DFT results

Li2O6Pb2W (space group #147) / HSE06 hybrid DFT / calculated band-gap energy 2.87 eV
Ba4PI3 (space group Cmmm) / r2SCAN+rVV10 / calculated band-gap energy 0.00 eV